Within r2SCAN meta-GGA, tetragonal MoTaC₂ (space group P4/mmm) is found to have an elastic Debye temperature of 618.3 K.